First-principles data

When gaseous TaOCl (name: chlorooxotantalum) is calculated with binary-encounter-Bethe (BEB) theory on Hartree-Fock orbitals with an ωB97M-V threshold (remark: not checked against measurements; Hartree-Fock's electronic state may differ from DFT's; a ground state's spin is unsure; spin-contaminated; lacks the spin-orbit correction), the maximum total electron-impact ionization cross section is 9.14 Å² and the energy of the electron-impact ionisation cross-section maximum is 72 eV.
We ran binary-encounter-Bethe (BEB) theory on Hartree-Fock orbitals with an ωB97M-V threshold on gaseous AlMe2(vinyl) (name: dimethyl(vinyl)aluminium) (remark: not checked against measurements) and found that its maximum total electron-impact ionization cross section is 14.0 Å² and its energy of the electron-impact ionisation cross-section maximum is 68 eV.